First-principles data

crystal	symmetry	functional	remark	result
Ba3SnTi2O9	P-3m1, no. 164	GGA-PBEsol	doubtful	directionally averaged hole effective mass (harmonic mean) 1.098 m₀
Al2In2SnO8	C2/m	MS0	doubtful	directionally averaged hole effective mass (harmonic mean) 4.007 m₀
BaSr5Si2O10	Fmm2	SG4	doubtful	directionally averaged hole effective mass (harmonic mean) 1.228 m₀
MgLuNO	P4/mmm, no. 123	DFT-LDA	-	directionally averaged hole effective mass (harmonic mean) 0.209 m₀; Hill-averaged shear modulus G_H 138.8 GPa; Young's modulus (Voigt–Reuss–Hill average) 331.7 GPa; elastic stiffness c11 348.9 GPa; elastic stiffness c12 78.37 GPa
PtPbF6	R-3	r²SCAN	-	directionally averaged hole effective mass (harmonic mean) 2.014 m₀
MgCd2Be2Te5	I-4m2	GGA-PBEsol	-	directionally averaged hole effective mass (harmonic mean) 0.288 m₀; Hill-averaged shear modulus G_H 18.61 GPa; Young's modulus (Voigt–Reuss–Hill average) 49.25 GPa; elastic stiffness c11 75.52 GPa; elastic stiffness c12 23.09 GPa
BaSrBiF	P4/nmm, no. 129	r²SCAN	-	directionally averaged hole effective mass (harmonic mean) 0.688 m₀
YGaO3	R3c, no. 161	EV93	-	directionally averaged hole effective mass (harmonic mean) 2.394 m₀
Cs2SrCd2S4	C2/m, no. 12	HLE17	doubtful	directionally averaged hole effective mass (harmonic mean) 1.555 m₀
Pb3SnTe4	R-3m, no. 166	r2SCAN+rVV10	doubtful	directionally averaged hole effective mass (harmonic mean) 0.105 m₀
KLi2Bi	R-3m, no. 166	GGA-PBEsol	doubtful: the gap is so narrow that the bands may be inverted	directionally averaged hole effective mass (harmonic mean) 0.135 m₀
Hf2N2Se	P63/mmc, no. 194	GGA-PBEsol	-	directionally averaged hole effective mass (harmonic mean) 0.389 m₀; Hill-averaged shear modulus G_H 79.20 GPa; Young's modulus (Voigt–Reuss–Hill average) 206.2 GPa; ΔE relative to P-3m1 -15.83 meV atom⁻¹; Hill-averaged Poisson ratio 0.302
SrMgSe4	I222, no. 23	WC	-	directionally averaged hole effective mass (harmonic mean) 0.605 m₀
Pb5S4Se	R3m, no. 160	GGA-PBEsol	-	directionally averaged hole effective mass (harmonic mean) 0.624 m₀; elastic stiffness c11 62.47 GPa; elastic stiffness c12 55.96 GPa; elastic stiffness c13 6.88 GPa; elastic stiffness c33 22.22 GPa
Ba5Bi2OS	P4/mmm	GGA-PBEsol	-	directionally averaged hole effective mass (harmonic mean) 0.164 m₀; Hill-averaged shear modulus G_H 21.17 GPa; Young's modulus (Voigt–Reuss–Hill average) 53.24 GPa; elastic stiffness c11 69.51 GPa; elastic stiffness c12 19.25 GPa
BaMoO4	P21/m, no. 11	r²SCAN	doubtful	directionally averaged hole effective mass (harmonic mean) 3.064 m₀
BaGeF4	Amm2, no. 38	EV93	doubtful	directionally averaged hole effective mass (harmonic mean) 2.642 m₀
InAsO4	Cmcm, no. 63	GGA-PBEsol	-	directionally averaged hole effective mass (harmonic mean) 1.665 m₀; Hill-averaged shear modulus G_H 40.88 GPa; Young's modulus (Voigt–Reuss–Hill average) 104.3 GPa; Hill-averaged Poisson ratio 0.275; polycrystalline longitudinal elastic wave velocity v_l 4.966 km/s
Y2Si2S7	C2/m, no. 12	BEEF-vdW	-	directionally averaged hole effective mass (harmonic mean) 1.026 m₀
AuSeCl	P-1, no. 2	HSE06+D3(BJ)	doubtful	directionally averaged hole effective mass (harmonic mean) 0.845 m₀
HfTi2SiC4	P3m1, no. 156	TM	-	directionally averaged hole effective mass (harmonic mean) 1.291 m₀
Zn2GaPN4	I-4, no. 82	r2SCAN+D4	-	directionally averaged hole effective mass (harmonic mean) 1.005 m₀
MgHg2Zn3Se6	P3m1, no. 156	r2SCAN+D3(BJ)-ATM	-	directionally averaged hole effective mass (harmonic mean) 0.293 m₀
ZnY2O4	Cmcm, no. 63	GGA-PBEsol	-	directionally averaged hole effective mass (harmonic mean) 0.965 m₀